* triclinic C₁₄H₁₈N₆ in P1̄: r2SCAN+rVV10 n-type DOS effective mass 4.0 m₀, electron effective density of states (Nc) at 300 K 2e+20 cm⁻³, energy distance from the lowest conduction band to the next 0.23 eV, hole mass 3.3 m₀, density of states effective mass of holes 5.3 m₀, effective density of states for holes at T = 300 K 3.1e+20 cm⁻³